Calculated properties

AlN(0001), with NH2 on three in four of the top Al atoms and NH3 on the rest, then modified (NH2 replaced by F: 1.0 per nm²), recoil ejection of AlF from the surface, 15.69 eV recoil of AlF as a whole along the outward surface normal, 3 Al-N bonds to the surface, Al 2.52 Å below the highest atom, 1.00 nm² cell, 0 K, single trajectory, departing fragment = kicked atoms plus any ligands still attached, minus any atoms that broke away by r²SCAN molecular dynamics (remark: may be off, as the trajectory didn't conserve energy well) -> restoring (binding) force on the ejecting fragment at 6.7 fs 5.83 eV/Å, restoring (binding) force on the ejecting fragment at 13.72 fs 7.65 eV/Å, restoring (binding) force on the ejecting fragment at 21.63 fs 7.31 eV/Å, restoring (binding) force on the ejecting fragment at 33.61 fs 5.34 eV/Å, restoring (binding) force on the ejecting fragment at 48.61 fs 1.43 eV/Å, restoring (binding) force on the ejecting fragment at 66.61 fs 1.63 eV/Å
monoclinic HfO2 [P21/c], Si on Hf's site next to W on Hf's site, charge +1, spin 1/2, about C1 symmetry, nucleus: Si with 4 O at 1.64 to 1.71 Å, part of the defect, 3.82 Å from the atom with the most spin by PBEsol on HSE06 geometries (remark: the isotropic part lacks core polarization) -> isotropic part of the ²⁹Si hyperfine tensor -1.77 MHz, b(²⁹Si) (A∥ = a + 2b) -0.30 MHz
one adsorbed Y atom on an Ru(0001) substrate by DFT (PBEsol) (remark: the same calculation in r2SCAN+rVV10 missed its lab check on metal adatoms) -> Ead, free-atom reference (negative for exothermic adsorption) -6.367 eV
aqueous cleavage of the Ge-Si bond of GeH2-Si on an edge of a ten-atom cage cut from silicon and capped with H, as on a (100) face, with Si elsewhere (a cluster model of SiGe) by F⁻, 3 additional explicit H₂O, etchant at 1 mol L⁻¹, alternative pathway (direct, no adduct) rather than the lowest found by PBE0-D3(BJ)/SMD//B3LYP-D4 (remark: this method missed its lab check; rough, as a constrained structure stands in for a saddle; ωB97M-V's barriers for Ge and SiGe are far above those from measured etch rates) -> ΔG‡ at 25 °C (maximum rise in G from the reactants or any prior minimum) 161.2 kJ mol⁻¹
SiO2(101) surface (α-cristobalite) bearing 4.9 OH/nm² as single silanols, reaction O-VCl3* + NH3 → O-VCl2(NH2)* + HCl (co-reactant's ligand exchange; following O-H* + VCl4 → O-VCl3* + HCl; the grafted V is bonded to one O and one OH of the surface), slab model with a 1.63 nm² lateral cell by r²SCAN+rVV10 (remark: this method missed its lab check on barriers; a lower path may exist) -> Ea (relative to the adsorbed state) 1.69 eV, transition-state energy relative to the separated reactants 0.38 eV, activation energy of the reverse reaction starting from the adsorbed products 0.11 eV, max(Ej − Ei) over all states i and later states j of the reaction path, including the desorbed state 1.93 eV
a-InGaZnO (In:Ga:Zn = 1:1:2), O atom (neighbours Ga at 1.86 Å (which has 4 O), Zn at 2.07 Å (4 O), Zn at 2.19 Å (4 O), In at 2.20 Å (5 O); 2.89 Å from the defect) at an O vacancy (charge 0; the missing O was bonded to 1 In, 1 Ga and 2 Zn; nearest metals Zn at 1.8 Å, In at 1.9 Å, Zn at 1.9 Å, Ga at 2.5 Å and Zn at 3.4 Å) by HSE06 ΔSCF on r²SCAN geometries (remark: not checked against measurements; a learned potential made the glass) -> O 1s core-level binding energy shift relative to the O average in the defect-free film 0.81 eV
amorphous ternary oxide containing indium and zinc in a mole ratio of 5 to 1, O atom (bonded to 3 In at 2.06 to 2.18 Å), sample 3, generated by quenching, no defect introduced by LAK on r²SCAN geometries (remark: such values missed their lab check; a learned potential made the glass) -> ¹⁷O quadrupole coupling C_Q (eQV_zz/h) 4.81 MHz
amorphous ternary oxide containing indium and gallium in a mole ratio of 2 to 1, O atom (bonded to 3 In and 1 Ga; 2.73 Å from the defect) at an O vacancy with one H 2.8 Å away (charge -1; as H on metal; the missing O was bonded to 2 In and 2 Ga; the metals nearest to the vacant site are In at 1.8 Å, Ga at 1.9 Å, In at 2.2 Å, Ga at 2.5 Å and Ga at 3.6 Å) by r2SCAN meta-GGA (remark: not checked against measurements; a learned potential made the glass; metals trap two of the electrons, and in HSE06 such forms are almost never as stable as charge +1; includes a lasting rearrangement of the glass; without the cell's charged background, about 0.2 eV higher per unit of positive charge; with the core hole its sign may differ) -> initial-state O 1s core-level binding energy shift relative to the O average in the defect-free film -0.12 eV, change in the atom's initial-state O 1s binding energy on introducing the defect 0.00 eV
B diffusion along the coincidence interface of Mo(001) with TiN(001), 8:9 coincidence cell, rotation angle 45°, TiN strained by -0.7% and -0.7% by r2SCAN meta-GGA (remark: this method missed its lab check; an idealized interface) -> sum of migration energy along [010] and any defect formation energy 1.71 eV, sum of migration energy along [-100] and any defect formation energy 1.71 eV, change in diffusion activation energy from bulk to boundary (direction of lowest activation energy) 0.42 eV, ΔQ + E_seg for the direction of lowest activation energy, with ΔQ = Qgb − Q_bulk -2.54 eV
β-gallium oxide, complex formed by nitrogen substituting for oxygen and sulfur substituting for oxygen, most stable configuration of each charge state by r2SCAN meta-GGA (remark: not checked against measurements) -> relaxation volume ΔV_rel of the +1 charge state, Fermi energy at the valence band edge 12.5 Å3, Ω_rel for q = +1 with EF at the conduction-band minimum 19.7 Å3, biaxial strain coefficient of the formation energy ((001) plane, tensile strain positive) in charge state +1, Fermi energy at the valence-band maximum -318 meV/%, strain sensitivity of the charged-state formation energy at the VBM, q = +1, uniaxial tensile stress along [100], signed per unit tensile strain -108 meV/%
a regular As-As bond with added NH near the interface of Al2O3 on As-terminated GaAs(001), 1.0 Å into the GaAs from interface 1, the upper As-terminated (001) face of GaAs against Al2O3 by HSE06 hybrid DFT (remark: one site in one model; the defect moves or rebonds away from this site; this method missed its lab check) -> isotropic HFCC (75As) of the atom with the largest spin population, charge state +1 90.7 MHz
MFM capacitor at 0 V (ferroelectric: Pca21 Hf0.5Zr0.5O2 (001), both electrodes: Si-terminated CoSi2 (001)), 8 cation planes thick, ordered alloy, fluorite-type CoSi2 strained to fit the film, abrupt single-domain model, polarization counted from cubic fluorite, with 1/2 O removed and 1/2 F added for each outermost cation at its top interface, polarized toward the top interface, planes counted from the interface that the polarization points away from by r²SCAN+rVV10 (remark: not checked against measurements; the electrode is strained by up to 5.1%) -> average cation Bader charge in cation layer 1 2.59 e, average cation Bader charge in cation layer 2 2.67 e, average cation Bader charge in cation layer 3 2.67 e, average cation Bader charge in cation layer 4 2.67 e, average cation Bader charge in cation layer 5 2.67 e, average cation Bader charge in cation layer 6 2.67 e
MFM capacitor at V = 0 (film: Pca21 Hf0.5Zr0.5O2 (001), both electrodes: TiN (111) with Ti termination), 8 cation planes thick, ordered alloy, rock-salt TiN strained to fit the film, abrupt single-domain model, polarization counted from cubic fluorite, polarized from bottom to top, with one added H atom in the top electrode, one per 79 Å², neutral cell, planes counted from the interface that the polarization points away from by r²SCAN+rVV10 (remark: not checked against measurements; the film became distorted at an interface) -> band shift due to the defect at cation plane 7, relative to EF -0.02 eV, band shift due to the defect at cation plane 8, relative to EF -0.01 eV
As diffusion along the Σ5 (210)[001] symmetric tilt grain boundary in fcc Rh by r2SCAN meta-GGA (remark: this method missed its lab check) -> segregation energy relative to the most stable site in bulk Rh (negative = favourable) -1.28 eV
Al3 Ru2 [I4/mmm, No. 139], silicon substituting for aluminum, lowest-energy inequivalent site by optB86b-vdW on r²SCAN geometries (remark: not checked against measurements) -> Si impurity formation energy, referenced to bulk Si and bulk Al -0.20 eV
F-covered GaN(0001) having three F atoms for each four uppermost Ga, reaction GaBr* + F* + SiBr4(g) → GaBr2* + SiFBr3(g) at a top Ga atom (originally bonded to 3 N and 3 F), periodic surface cell, 1.40 nm² in area by rev-vdW-DF2//r²SCAN+rVV10 (remark: not checked against measurements; a state may be metastable; the polar slab has an unscreened field) -> ΔE_uptake of the ligand -1.05 eV
MoSi2 [I4/mmm], Mo on Si's site paired with interstitial Si, lowest such form found by RPBE + dilute-defect thermodynamics (remark: not checked against measurements; may not be converged with the cell's size) -> apparent activation energy of defect formation at 300 °C in the perfectly stoichiometric compound 8.25 eV, effective formation energy at 300 °C with 0.2 at.% excess Mo 5.01 eV, effective formation energy at 300 °C with 0.2 at.% excess Si 10.36 eV
hydroxylated α-Al2O3(0001) with 15.3 bridging OH/nm², reaction O-H* + O-SiH(NMe2)2* → (O)2SiH(NMe2)* + HNMe2 (later ligand exchange; following O-H* + SiH(NMe2)3 → O-SiH(NMe2)2* + HNMe2; the grafted Si is bonded to one O of the surface), slab model with a 1.37 nm² lateral cell by ωB97M-V//r²SCAN+rVV10 (remark: not checked against measurements; other bonds change too; the by-product is still bonded) -> reaction energy to the adsorbed products, before desorption 0.22 eV, desorption energy of the gaseous product 0.43 eV
surface reaction CH3OH_ads → CH3O_ads + H_ads on Ir(111) with 9.7 × 10¹⁴ cm⁻² of preadsorbed O, slab area 1.03 × 10⁻¹⁴ cm² per cell by optB88-vdW//rev-vdW-DF2 (remark: the same calculation in rev-vdW-DF2 missed its lab check on clean surfaces' barriers; the barrier may be too high, as the path starts above the reactants' lowest state; the layer rearranges into a higher form than its reference, and a lower one may exist; the search may have missed a lower arrangement of the layer) -> apparent activation barrier, referenced to the gas-phase reactant 0.75 eV, ΔΔE_TS (covered − clean, each vs. gas phase) 0.74 eV
indium phosphide (InP), silver substituting for indium, spin state with total moment 2 μB for defect charge 0 and 1 μB for defect charge -1 by HISS (remark: such values missed their lab check) -> ΔE_rel at q = 0, initial geometry q = -1 0.14 eV, Huang–Rhys factor S for relaxation in charge state 0 from the geometry of charge state -1 10, effective phonon energy ħΩ in charge state 0, along the 0/-1 configuration coordinate 12 meV, ΔE_rel at q = -1, initial geometry q = 0 0.17 eV, Huang–Rhys factor S for relaxation in charge state -1 from the geometry of charge state 0 11, effective phonon energy ħΩ in charge state -1, along the 0/-1 configuration coordinate 14 meV
monoclinic HfO2(010) between Mo(110) electrodes with 5.6 more O per nm², O atom (bonded to 3 Hf at 2.06 to 2.17 Å and 1 Mg at 2.28 Å; bonded to the added Mg; 4.4 Å into the monoclinic HfO2(010) from the electrode's outer plane) at Mg on Hf's site (3.2 Å into the monoclinic HfO2(010) from the electrode's outer plane) in a stack by r²SCAN ΔSCF (remark: atoms' shifts narrowly missed their lab check; one small model of the interface; the shift's zero is unsure by a few tenths of an eV) -> binding-energy shift of the O 1s photoelectron line from its mean position in defect-free m-HfO2(010) at 3–5.5 Å from the metal -0.36 eV
Al adatom, S side, on free-standing monolayer Janus 2H-MoSSe by HSE06 hybrid DFT (remark: such sites, shapes and spins missed their lab check) -> vertical height of Al above the outermost atomic layer of the monolayer, charge state 0 1.77 Å, QB(Al) at q = 0 0.98 e, total spin moment, charge state -1 2 Bohr magnetons, minimum Al–S distance for defect charge -1 2.51 Å, vertical height of Al above the outermost atomic layer of the monolayer, charge state -1 1.71 Å, QB(Al) at q = -1 0.95 e
one adsorbed Zr atom on an Hf(0001) substrate by RPBE (remark: the same calculation in r2SCAN+rVV10 missed its lab check on metal adatoms; the slab's magnetism may be an artefact) -> Ead, free-atom reference (negative for exothermic adsorption) -4.541 eV
baddeleyite (zirconia), interstitial carbon atom, spin state with total moment 0 μB for defect charge +2 and 1 μB for defect charge +1 by r2SCAN meta-GGA (remark: one charge is never the lowest (negative U); the host also self-traps holes; such values missed their lab check) -> 0 K emission peak width (FWHM) for capture of a VBM hole by the +1 charge state 0.68 eV
bond scission step c-[C(CH3)CH(SiI2)CHCHCH]* → c-[C(CH3)CH(SiI)CHCHCH]* + I* on the Sc/Si termination of ScSi(010) (lattice constants c < a < b) by rev-vdW-DF2 (remark: this method missed its lab check) -> Ea from the adsorbed reactant 0.15 eV
slab model of the orthorhombic Pca21 Hf0.5Zr0.5O2 (101) surface (free-standing, 8 cation layers), polarization along the c axis, alternating Hf/Zr layers, coverage of 1 NH3 per 37 Å² on each surface by r²SCAN+rVV10 (remark: not checked against measurements; it may have no barrier to the lower form; only metastable) -> cation interlayer distance d_1,2, counted from the positive polar face 1.492 Å, cation interlayer distance d_2,3, counted from the positive polar face 1.949 Å, cation interlayer distance d_3,4, counted from the positive polar face 1.787 Å, cation interlayer distance d_4,5, counted from the positive polar face 1.859 Å, cation interlayer distance d_5,6, counted from the positive polar face 1.825 Å, cation interlayer distance d_6,7, counted from the positive polar face 1.912 Å
thermal ALD of Pt on Pt(111) from Pt(CH3)3Cp, then O2, then H2, doses: 10 Pa for 2 s then 100 Pa for 10 s then 100 Pa for 10 s, with 5 s purges by a mean-field microkinetic model on rev-vdW-DF2 (worse than guessing on published processes) (remark: this model missed its lab check; the precursor already loosens a ligand as it lands; the model has no sink for the precursor's carbon, so any that stays limits growth; the precursor may go on decomposing, so the real window may end far lower; the film may be impure) -> onset temperature of the ALD window in a scan from 50 to 400 °C 200 °C
bare Cu(111) surface, band of the C-H stretch of CH bonded to two C (one mode per cell) at the reacting site after the step RuCp2 → Ru(C5H5)* + C5H5*, computational cell 0.9 nm² in area by rev-vdW-DF2 (remark: such values missed their lab check in r2SCAN+rVV10; the product may have lower forms) -> harmonic wavenumber 3069 1/cm
NH2/NH-terminated amorphous Si3N4 after structural rearrangement, one impact of a neutral 25 eV Ne atom, incident along the normal, aimed at a point 0.1 Å from the highest Si atom, on a line that passes 0.60 Å from H 0.7 Å above the top and 0.66 Å from N at the top, slab at 0 K by PBEsol molecular dynamics (remark: not checked against measurements; one trajectory, not a mean; a learned potential made the glass) -> Ne projectile depth at deepest penetration (from the topmost host atom, positive downward) 0.08 Å, largest recoil energy over all atoms of the slab 11.16 eV
bare Ta(110), Xe atom (no bond to the surface) of reacted XeF2 (split into Xe (with no bond to the surface) and 2 × F (on Ta)), coverage 0.81 per nm² by r²SCAN ΔSCF on r²SCAN+rVV10 geometries (remark: not checked against measurements; other products may be lower) -> work-function-corrected Xe 3d5/2 binding energy shift vs. Xe with 2 bonded F neighbours in XeF2 vapour (Φ of the adsorbate-free surface added) -4.38 eV, initial-state Xe 3d5/2 binding energy shift (vs. Xe bound to 2 F in gaseous XeF2, work function of the adsorbate-free surface added) -2.28 eV, final-state (FS) term of the Xe 3d5/2 CLS (ref. Xe bound to 2 F in XeF2 gas, adsorbate-free surface WF added) -2.10 eV
a-InGaZnO (In:Ga:Zn = 5:1:3), O atom (bonded to 3 In and 1 Zn at 2.07 to 2.26 Å), sample 6, generated by quenching, no defect introduced by r²SCAN with semicore states (remark: such values missed their lab check; a learned potential made the glass) -> ¹⁷O quadrupole coupling C_Q (eQV_zz/h) 2.30 MHz
4H-silicon carbide [P6_3mc, No. 186], complex formed by magnesium substituting for silicon and phosphorus substituting for carbon, on the quasi-cubic site of C and the quasi-cubic site of Si, net spin 1 μB at charge 0 and 0 μB at charge -1 by r2SCAN meta-GGA (remark: this method missed its lab check) -> charge-state transition level (0/-) referenced to the VBM 0.58 eV, charge-state transition level (0/-) under the CBM 2.03 eV